Computed values

| Formula | Symmetry | System | Functional | Work function Φ [eV] |
|---|---|---|---|---|
| Sc2Hf2ZrN5 | I4/mmm | (112) surface | DFT-r2SCAN | 2.17 |
| Y5Ni10Al2 | Imm2, #44 | (100) surface plane, NM calculation | DFT-r2SCAN | 3.66 |